| Formula | Symmetry | Case | Functional | Remark | Result |
|---|---|---|---|---|---|
| TaN(100) (cubic, clean, distorted) | - | Al atom (bonded to O and 2 C, and to N of the surface) of intact adsorbed AlMe2(OiPr), areal coverage of 0.65 per square nanometer | r2SCAN+rVV10 | the thin slab distorts; the surface is metastable, as it has a lower form | internuclear distance of the aluminum-oxygen bond 1.82 Å; shortest Al–C bond length 1.95 Å; longest Al-C bond distance 2.02 Å; length of the Al-N bond to the substrate 1.87 Å; Δz above the uppermost heavy atom of the adsorbate-free surface 2.0 Å |
| bixbyite In2O3 | Ia-3 | Al on In's site next to W on In's site, charge +3, C1 symmetry | DFT-r2SCAN | - | d_min(Al–O) at the defect 1.822 Å; total magnetic moment (spin contribution) 0 Bohr magnetons |